SnHg2Se2Te [Imm2]; r2SCAN (remark: doubtful: it relaxed to a cell whose proportions differ from the given one's by over 8%; without LO-TO splitting); top zone-centre optical mode 180 1/cm
orthorhombic HfNb2C2 [Immm]; HSE06 (remark: without LO-TO splitting); top zone-centre optical mode 657 1/cm
tetragonal CdZnSi2As4 [I-4], +1% (100) biaxial strain; PBEsol (remark: without LO-TO splitting); top zone-centre optical mode 384 1/cm
monoclinic Cs3RbAu2Bi2 [Pm]; r2SCAN (remark: without LO-TO splitting); top zone-centre optical mode 146 1/cm
BaPdAlGa [R3m]; PBEsol (remark: without LO-TO splitting); top zone-centre optical mode 255 1/cm
cubic TiAl3, +0.5% (001) biaxial strain; r2SCAN (remark: without LO-TO splitting); top zone-centre optical mode 358 1/cm
B5N4P [Imm2]; PET-OMat-S (machine-learned potential) (remark: without LO-TO splitting); top zone-centre optical mode 1091 1/cm
orthorhombic K2Na2HfTe4 [C222]; HISS (remark: without LO-TO splitting); top zone-centre optical mode 222 1/cm